When the (111) surface of Co6BSn2 (space group Fm-3m) (12.9 Å film) is calculated with r2SCAN, the work function φ is 4.34 eV.
When Cu2Ni2MoNb3 (space group #99) is calculated with PBEsol, the average volume per atom is 14.2 Å³ per atom.
When the (100) surface of Ta4In (space group C2/m) (20.3 Å film) is calculated with PBEsol, the density of states within about 0.2 eV of the Fermi energy is 1.031 states/eV per atom.
When ordered Ga0.5Al0.5As0.5Sb0.5 (space group #160) is calculated with r2SCAN, the a is 4.186 Å and the lattice constant c is 41.03 Å.
When neutral V_B in La5B2N4O2 (space group #2) (calculated in a cell of 26 atoms) is calculated with HSE12s, the density of states within about 0.4 eV of the Fermi energy is 0.149 states/eV per atom.
When the (100) surface of NiFeHf6 (space group #139) (6.7 Å slab) is calculated with HSE06, the density of states within about 0.2 eV of the Fermi energy is 0.740 states/eV per atom.
When the (100) surface of Ca2Pd2Ga (space group C2/c) (4.8 Å film) is calculated with rev-vdW-DF2 (remark: doubtful: it includes the strain energy of another functional's geometry), the surface formation energy is 1.00 J/m^2.
When neutral V_Pt (next to 10 Pt and 2 Sb) in Pt8Sb (space group #139) (calculated in a cell of 27 atoms) is calculated with r2SCAN+rVV10+SOC, the density of states within about 0.4 eV of the Fermi energy is 0.856 states/eV per atom.
When the (110) surface of Bi2In3Sr2 (space group #12) (9.5 Å slab) is calculated with rVV10, the work function φ is 3.46 eV.
We ran HSE06 on Cd substituting for Zn in Y2Co2Zn (space group P4/mbm) (1 in 6) (remark: doubtful: it relaxed to a cell whose proportions differ from the given one's by over 8%) and found that its density of states within about 0.4 eV of the Fermi energy is 0.410 states/eV per atom, its spin polarization ratio near the Fermi energy is 4.88 %, its total magnetic moment per cell is 10.24 Bohr magnetons and its maximum local spin moment is 1.747 Bohr magnetons.
We ran HSE06 on the (100) surface of CdAg2SiTe4 (space group #121) (9.4 Å slab) and found that its calculated band gap Eg is 1.08 eV.
We ran HSE06 on neutral N_i in Y3GeC (space group #63) (calculated in a cell of 30 atoms) and found that its density of states within about 0.4 eV of the Fermi energy is 0.430 states/eV per atom.
We ran PBEsol on Zn2TlRbSb2 (space group #164) and found that its VRH shear modulus G is 17.35 GPa, its E_VRH is 43.78 GPa, its elastic constant C11 is 79.04 GPa, its elastic constant C12 is 32.47 GPa and its elastic constant C13 is 15.67 GPa.
We ran PBEsol on neutral V_Ca (16-fold site) in Ni7Pt2Ca3 (space group #166) (pure-element reservoirs, 36-atom supercell) and found that its formation energy is 2.90 eV.
We ran MS-B86bl on AlAu4 (space group #65) and found that its density of states within about 0.2 eV of the Fermi energy is 0.288 states/eV per atom.
When Se_S in AgPd2S3 (space group #164) (1 of 18 replaced) is calculated with r2SCAN, the substitutional energy is 0.08 eV.